Pt(111)/a-SiO₂/Pt(111), Si atom (bonded to 4 O at 1.59 to 1.66 Å; 5.0 Å into the amorphous SiO2 from the electrode's outer plane) in a stack by r²SCAN ΔSCF (remark: atoms' shifts narrowly missed their lab check; one small model of the interface; the stack has a lower, rebuilt form; the oxide's binding energies are probably too high) → Si 2p core-electron binding energy (CEBE) from the Fermi level, with one-line calibration to experiment 102.87 eV